Simulation summary

With LDA, we obtain for the (010) surface of Ge2Si4W3 (space group C2/m) (4.6 Å film) a mean nearest-neighbor separation of 2.524 Å, a geometric slab thickness excluding atomic radii of 3.057 Å and a minimum distance between any two atoms of 2.460 Å.
With PBEsol, we obtain for the (010) surface of Al4TiW (space group Amm2) (3.8 Å film) a mean nearest-neighbor separation of 2.648 Å, a geometric slab thickness excluding atomic radii of 2.172 Å and a minimum distance between any two atoms of 2.486 Å.